Simulation summary

According to PW91, w-boron nitride (space group P6₃mc) has a lowest optical phonon at the zone centre (negative if imaginary) of 471.5 cm⁻¹. According to r²SCAN, GeSi11 (space group Pmm2) (+3% uniaxial strain along [010]) has a lowest optical phonon at the zone centre (negative if imaginary) of 100.5 cm⁻¹. According to GGA-PBE, antiperovskite Fe3GaN (space group Pm-3m) has a lowest optical phonon at the zone centre (negative if imaginary) of 137.4 cm⁻¹. According to MACE-MPA-0+D3(BJ) (machine-learned potential), rhombohedral SnZrCa₂O₆ (space group R3m) has a lowest optical phonon at the zone centre (negative if imaginary) of -215.9 cm⁻¹. At the GFN1-xTB (tight binding) level, SiSn (space group Pmma) (+0.75% biaxial strain in the (001) plane) shows a lowest optical phonon at the zone centre (negative if imaginary) of 15.68 cm⁻¹. At the WC level, sulvanite Cu3VS4 (space group P-43m) shows a lowest optical phonon at the zone centre (negative if imaginary) of 88.19 cm⁻¹. According to GGA-PBE, orthorhombic Zr₂CaBaO₆ (space group Imm2) has a lowest optical phonon at the zone centre (negative if imaginary) of -62.23 cm⁻¹, a mean electronic relative permittivity of 4.761 and a long-wavelength refractive index (mean over directions) of 2.182. At the GGA-PBEsol level, double perovskite barium yttrium niobate (remark: doubtful) shows a lowest optical phonon at the zone centre (negative if imaginary) of -102.7 cm⁻¹.